First-principles data

- one Ti atom adsorbed on the Cu(111) slab with an applied equibiaxial tensile strain of 3%: transition-state theory on RPBE with r²SCAN+rVV10's prefactor (remark: not checked against measurements; only a scale, as the barrier is under 3 kT) k_hop per path along the easiest direction (T = 25 °C) 1.2e+12 s⁻¹, k_hop per path along the easiest direction (T = 100 °C) 1.3e+12 s⁻¹, k_hop per path along the easiest direction (T = 250 °C) 1.5e+12 s⁻¹, k_hop per path along the easiest direction (T = 400 °C) 1.6e+12 s⁻¹
- isolated Au(ads) on biaxially strained Al(111) (ε = −3%, compressive): transition-state theory on RPBE with r²SCAN+rVV10's prefactor (remark: not checked against measurements; only a scale, as the barrier is under 3 kT) k_hop per path along the easiest direction (T = 250 °C) 1e+11 s⁻¹, k_hop per path along the easiest direction (T = 400 °C) 1.8e+11 s⁻¹